We ran GGA-PBEsol on CoIr₉Ru₂ (space group P4/mmm) ((100)-plane biaxial strain: +0.5%) (remark: doubtful) and found that its magnetization M is 0.06 μB/atom.

When Al₄PtCo₃ (space group Im3̄m) is calculated with r²SCAN (remark: doubtful), the volume per atom is 12.3 A^3/atom.